- orthorhombic Ti2Hf2N (Cmmm): r2SCAN+rVV10+SOC (remark: doubtful: the cell and its end members may not have kept one structure) ΔE_mix vs. Cmmm Ti4N and Cmmm Hf4N 12.88 meV per atom
- HfTi3N (Amm2): DFT-r2SCAN (remark: doubtful: the cell and its end members may not have kept one structure) ΔE_mix vs. Cmmm Ti4N and Cmmm Hf4N 34.49 meV per atom